First-principles data

Formula, Symmetry, System, measured, Theory, Result
GeS2-II, -, "v_S[0] center, 30-atom cell", undoped GeS2 (amorphous): optical gap = 3.07 eV, PBEsol, calculated maximum gap around the Fermi energy 1.773 eV; calculated energy gap between occupied and unoccupied states 1.773 eV
ordered Sn0.5Ge0.5S0.5Te0.5(010) slab, Cm, 8.4 Å film, -, WC, conduction band minimum below the vacuum level 3.9 eV
Al2O3, -, "(0001)-oriented slab, about 13 Å thick", -, PBEsol, unit-cell edge length a 4.775 Å; avg. NN distance rNN 1.817 Å; thickness t measured between outermost atomic centres 11.05 Å
ordered Hf0.5Zr0.5GeO4, I-4, -, -, r2SCAN, me* 0.81 mₑ
ordered Sc0.8In0.2N(100) slab, I4/m, 7.2 Å film, -, PBE, conduction band minimum below the vacuum level 2.3 eV
CaLi4N2(110) slab, I41/amd, 6.6 Å film, -, PBEsol, avg. NN distance rNN 1.947 Å; distance between the top and bottom atomic planes of the slab 5.216 Å; minimum interatomic distance 1.810 Å
MoWB, P3m1, "W_Mo[0] center, 27-atom cell", -, PBEsol, mean radial displacement of the defect's first coordination shell (positive outward) 0.003 Å; maximum displacement of a host atom from its unrelaxed position 0.003 Å
CuCa2, Pnma, -, -, PBEsol, unit-cell edge length a 5.968 Å; cell parameter along the b axis 4.126 Å; c lattice constant 14.30 Å; volumetric mass density 2.711 g/cm3; avg. NN distance rNN 2.807 Å; minimum interatomic distance 2.476 Å